non-crystalline Al₂O₃ with 7.2 F atoms per square nanometre, ligand transfer F* + AlCl(CH3)2 → CH3* + AlFCl(CH3), which hands CH3 to a top Al atom (originally bonded to 2 O and 2 F), 1.11 nm² cell
functional: transition-state theory on r2SCAN+rVV10
remark: this method missed its lab check on barriers; a higher saddle may lie on the way; one patch of a glass that a learned potential made; the products lie above the transition state; the surface is metastable, as it has a lower form
log10 of the surface reaction rate constant in s⁻¹ at 150 °C, from the adsorbed state: 0.5
log10 of the surface reaction rate constant in s⁻¹ at 250 °C, from the adsorbed state: 2.8
log10 of the surface reaction rate constant in s⁻¹ at 350 °C, from the adsorbed state: 4.3

transition state of the gas-phase protolysis CoCp(CO)2 + HCOOH → Co(HCOO)(CO)2 + CpH, triplet path
functional: ωB97X-D3(BJ)
interatomic distance R(Co-C) of the cleaving bond: 2.28 Å
Mayer bond order of the scissile cobalt–carbon bond: 0.95
interatomic distance R(H-O) of the cleaving bond: 1.29 Å
Mayer bond order of the scissile hydrogen–oxygen bond: 0.40
forming Co–O bond length: 2.09 Å
Mayer bond order of the incipient Co···O bond: 0.39

amorphous Si3N4 with 4.3 NH2 and 4.3 NH per nm², MoCl5 adsorbed on a full inhibitor layer of 1,2,4-triazole (bound by triazole + NH2* → C2H2N3* + NH3; 3.4 per nm²), less one molecule per cell,, 1.16 nm² cell
functional: r2SCAN+rVV10
remark: not checked against measurements; one patch of a glass that a learned potential made; the slab has a lower form
adsorption energy for molecular (undissociated) adsorption, negative if favourable: -1.61 eV

Rh2Si (Pnma), (110) surface, outer planes as cut: Rh/Rh/Rh/Rh at depths of 0.0/0.4/0.6/1.0 Å, axes: 5.5 × 3.9 × 7.4 Å
functional: optB88-vdW//rev-vdW-DF2
remark: not checked against measurements
electron work function: 4.8 eV

rutile SnO₂ (P4₂/mnm), N_O defect, charge +1, spin 1, about Cs symmetry, nucleus: Sn with 6 O at 2.06 to 2.08 Å, 3.6 Å from the atom with the most spin
functional: HSE06
remark: this charge is never the stable one; the isotropic part lacks core polarization
A(¹¹⁹Sn) principal value (smallest in magnitude): 25.9 MHz
¹¹⁹Sn HFC tensor principal value (second largest in magnitude): 27.9 MHz
principal ¹¹⁹Sn hyperfine coupling constant of largest magnitude: 28.3 MHz

loss of one H atom from adsorbed CH₄ to the surface, forming CH₃* and H*, on Al-terminated Al₃Ta(110)
functional: harmonic transition-state theory on optB88-vdW//rev-vdW-DF2
remark: the same calculation in rev-vdW-DF2 missed its lab check on barriers
log10(k1/s⁻¹), forward step, T = 200 °C: -5.7
log10(k1/s⁻¹), forward step, T = 300 °C: -2.9
log10(k1/s⁻¹), forward step, T = 400 °C: -0.8
log10 of the reverse rate constant in s⁻¹ at 300 °C, per site at unit coverages: 2.2
log₁₀ of the surface reaction probability per collision from the gas phase at 300 °C: -14.0

the gas-phase addition WOCl4 + N2H4 → W(NH2NH)(OH)Cl4
functional: ωB97X-D3(BJ)
ΔS‡ (298 K, 1 bar, singlet path, vs. separated reactants): -184.3 J/(mol K)
vibrational zero-point component of Δ‡H on the singlet PES referenced to the separated reactants: -1.8 kJ/mol

zincblende InP, Kᵢ defect
functional: r2SCAN+rVV10 with HSE06 band edges + a hydrogenic model with r2SCAN's band mass
remark: a lower state may be missing
(+1/0) defect level above the top of the valence band: 1.41 eV
(+1/0) defect level below the bottom of the conduction band: 0.01 eV

N₂(ads) on (Co,Si)-terminated CoSi(100) with SiCl(ads) already present at 9.4 nm⁻², 1.17 nm² cell
functional: rev-vdW-DF2
adsorbate net charge from Bader charge analysis: -0.01 e
work-function difference between the surface with and without the adsorbate: 0.00 eV
top harmonic vibrational frequency of the adsorbed species: 2351 1/cm

Si₂H₆ adsorbed on hydroxylated wurtzite ZnO(101̄0), with 3.0 terminal OH, 3.0 bridging OH and 3.0 H₂O per nm², coverage 0.75 per nm², intact
functional: HSE06-D3//r2SCAN+rVV10
remark: not checked against measurements
adsorption energy E_ads (negative = exothermic): -0.51 eV

substrate-free 1L-GaSe with one adsorbed H atom
functional: HSE06
remark: the same atoms are lower as another defect; one charge is never the lowest in HSE06 (negative U); such values missed their lab check
(+1/0) defect level above the top of the valence band: 1.85 eV
(+1/0) defect level below the bottom of the conduction band: 1.00 eV
ε(+1/0) vs. vacuum: -4.46 eV
(0/-1) defect level above the top of the valence band: 1.76 eV
(0/-1) defect level below the bottom of the conduction band: 1.09 eV
ε(0/-1) vs. vacuum: -4.56 eV

a-SiO₂ (4.1 OH/nm²), band of the O-H stretch of hydrogen-bonded OH bonded to Si (one mode per cell) at the reacting site after the step O-H* + HfCl4 → O-HfCl3* + HCl, 1.5 nm² cell
functional: r2SCAN+rVV10
remark: one small patch, and a learned potential made the glass; the product may have lower forms
mean length of the bonds involved in the stretch: 0.975 Å
longitudinal Cartesian force constant between the bonded atoms: 43.6 eV/Å²
d(H···O): 1.84 Å

YAl₃ (P6₃/mmc), 0.2 at.% excess Al
functional: RPBE + transition-state theory with r2SCAN vibrations
remark: the same calculation in r2SCAN missed its lab check on diffusion in compounds; a lower path may exist
activation energy for net-transport (non-tracer) diffusion of Y along the c axis at 300 °C: 3.18 eV
lg D of Y parallel to c at 100 °C, mass-transport diffusivity rather than tracer diffusivity, D in cm² s⁻¹: -45.1
lg D of Y parallel to c at 300 °C, mass-transport diffusivity rather than tracer diffusivity, D in cm² s⁻¹: -30.0
lg D of Y parallel to c at 400 °C, mass-transport diffusivity rather than tracer diffusivity, D in cm² s⁻¹: -25.9

gaseous AlHI, name: hydridoiodoaluminium
functional: CCSD(T)//ωB97X-D3(BJ)
adiabatic IE: 7.11 eV

near-interface N dangling bond back-bonded to two Si for Si₄O₅N₂ on Si(001), 4.6 Å into the amorphous Si4O5N2 from interface 2, total charge 0, reaction: N-H + H′2 → N-H′ + HH′
functional: r2SCAN+rVV10
remark: one path at one site in one model; the reactants have a lower arrangement; not checked against measurements
forward reaction barrier: 3.06 eV
reaction energy: 0.00 eV

ZrN (Fm-3m), randomly placed Al atoms on Zr sites, 5.8 per 100 lattice sites, or 12% of the Zr sites, atoms at rest, averaged over directions
functional: LDA + Kubo-Greenwood on PBEsol geometries
remark: not checked against measurements
residual electrical resistivity: 26.6 micro-ohm cm
specific residual resistivity of the defects ρ0/c: 4.6 μΩ cm per % of sites

an O vacancy near the interface of SiO2 on Si(110), 4.7 Å into the amorphous SiO2 from interface 2, at a site bonded to 2 Si
functional: TASK
remark: one site in one model; the same calculation in HSE06 missed its lab check
effective electron correlation energy, U_eff, of the defect in charge state +1: -3.12 eV

monoclinic ZrO2 (P21/c), S on O's site, in its lowest form at each charge
functional: HSEsol
remark: not checked against measurements
minimum principal component of the elastic dipole tensor for q = 0 (positive = expansive): -5.2 eV
intermediate principal elastic dipole component, charge 0 (sign convention: positive = expansive): 6.0 eV
maximum eigenvalue of the elastic dipole tensor Pij for q = 0 (positive = expansive): 21.0 eV

Cu3Pt (Pm-3m), slip by 1/6[11-2] on (111), between atomic planes 2.13 Å apart
functional: r²SCAN
slip vector magnitude: 1.504 Å

Ga₂O₃ with an amorphous structure, Ga atom (neighbours O at 1.87, 1.91, 1.91 and 2.00 Å; H at 1.74 Å; nearest metal Ga at 2.86 Å; 1.74 Å from the defect) at an O vacancy holding one H (charge +1; as H on metal; the missing O was bonded to 3 Ga; nearest metals Ga at 1.8 Å, Ga at 1.9 Å, Ga at 2.4 Å, Ga at 3.3 Å and Ga at 3.6 Å)
functional: r²SCAN
remark: not checked against measurements; a learned potential made the glass; without the cell's charged background, about 0.2 eV higher per unit of positive charge; with the core hole its sign may differ
Ga 1s binding energy shift without final-state effects, relative to the Ga average in the defect-free film: 0.53 eV
initial-state Ga 1s core-level binding energy shift relative to the same atom in the defect-free structure: 0.67 eV

vacant O site in amorphous In–Ga oxide (In:Ga = 1:1), Fermi level at the conduction band minimum, against ½O2
functional: HSE06
remark: a learned potential made the glass; not checked against measurements
formation energy standard deviation among defect sites, charge +2: 0.76 eV

Pb/F co-substituted anatase TiO₂ with 1 Pb on the Ti sublattice and 2 F on the O sublattice per 8 f.u., lowest arrangement found, stress-free, space group P-42m, the ideal anatase cell's axes a ≤ b, single domain at 0 K and fixed strain
functional: r2SCAN+rVV10 with PBEsol's Born charges and ε∞
remark: this method missed its lab check
⟨εs⟩: 40.8
static dielectric constant along a: 48.4
static κ along the b axis: 48.4
static permittivity parallel to the c axis: 25.8

Ti in place of one Ni atom 0.3 Å below the Ni/Si-terminated NiSi(111) surface, axes b < a < c, Ti relaxes off the site
functional: rev-vdW-DF2
Δz of Ti from the topmost clean-surface atoms (positive outward): -0.45 Å
off-center displacement of Ti: 1.34 Å
d_min(Ti–Si): 2.46 Å
d_min(Ti–Ni): 2.78 Å
q_Bader(Ti): 1.17 e
largest atomic displacement in the host lattice: 1.01 Å

elementary step CCCHCHCHCC* + * → CCCHCCHCC* + H* on Ru(101̄5)
functional: RPBE//rev-vdW-DF2
remark: not checked against measurements
ΔrE for separately adsorbed species: 0.29 eV

amorphous InGaZnO4 of low density (5.24 g/cm³), O atom (neighbours Ga at 2.02 Å (which has 5 O), Ga at 2.08 Å (4 O), In at 2.14 Å (4 O), In at 2.24 Å (5 O)), defect-free, quenched sample 3, 1 eV broadening, energy scale calibrated to ZnO's measured peak
functional: r2SCAN with half a core hole
remark: such values missed their lab check; a learned potential made the glass
O K-edge XAS peak position (5th of 5 peaks): 544.9 eV

hydrogenated amorphous silicon nitride (SiN:H) with 20% H (modelled as Si44N62H26), reaction Si-H + NH3 → Si-NH2 + H2 of one molecule with one Si-H bond, at one 1.48 Å bond picked for a low transition state, with the attacked Si bonded to H at 1.48, N at 1.72, N at 1.73 and N at 1.75 Å, and the leaving H to 1 Si
functional: r2SCAN+rVV10
remark: the glass is a bond-switching model
calculated electronic gap of the cell at k = 0 before the gas molecule enters: 3.54 eV
calculated Γ-point band gap of the supercell in the pre-reaction complex: 3.46 eV
calculated Γ-point band gap of the product supercell: 3.51 eV

amorphous In-Ga-Zn oxide (In:Ga:Zn = 3:1:2), O atom (bonded to 2 In and 2 Zn; 3.65 Å from the defect) at an O vacancy (charge +2; the missing O was bonded to 3 In and 1 Ga; nearest metals Ga at 2.2 Å, In at 2.3 Å, In at 2.4 Å, In at 2.5 Å and Zn at 3.2 Å)
functional: HSE06 on r2SCAN geometries
remark: such values missed their lab check; a learned potential made the glass
nuclear quadrupole coupling constant C_Q of ¹⁷O: 2.66 MHz

Ni₂Si (Pnma), randomly placed Ni vacancies, 12.0 per 100 lattice sites, or 18% of the Ni sites
functional: r2SCAN on PBEsol geometries
approximate Si share of the projected DOS at the Fermi level: 9 %
approximate Ni share of the projected DOS at the Fermi level: 91 %

rhombohedral MoS₂, Crᵢ defect
functional: DD-RSH-CAM
closest chromium–sulfur distance, charge state +2: 2.41 Å
closest chromium–sulfur distance, charge state +1: 2.41 Å
closest chromium–sulfur distance, charge state 0: 2.42 Å

otherwise H-terminated Si(001)-2×1, band of the antisymmetric Si-H stretch of SiH3 bonded to Ge (2 modes per cell) at the reacting site after the step SiH3Cl(g) → SiH3* + Cl* (at the two atoms of one dimer (bare Ge and bare Ge)), 2.4 nm² cell
functional: rev-vdW-DF2
remark: not checked against measurements; the product may have lower forms
IIR per cell (E ⊥ surface): 12 km/mol

wurtzite AlN, N_Al defect, charge -2, spin 1, about Cs symmetry
functional: PBEsol on HSE06 geometries
sum of Al atomic spin populations: 0.17 electrons
sum of N atomic spin populations: 1.83 electrons

gaseous BHCl⁺, singlet, cation of: chlorohydridoboron
functional: ωB97X-D3(BJ)
zero point energy (ZPE): 0.338 eV